DFT results

According to HSE12, neutral N in an interstitial position in ZnFe4Ta (space group F-43m) (24-atom simulation cell) has a D(E) averaged from about 0.4 eV below to about 0.4 eV above E_F of 0.389 states/eV per atom, a spin polarisation of the electronic states near the Fermi level of -25.02 %, a cell spin magnetic moment of 37.36 Bohr magnetons and a largest single-site spin moment (m_max) of 3.035 Bohr magnetons.
According to MS1, a Se dopant on a S site (site 1 of 4) in TaMo2TiS8 (space group P-6m2) (dopant: Se, 4.17%) has a D(E) averaged from about 0.4 eV below to about 0.4 eV above E_F of 0.286 states/eV per atom.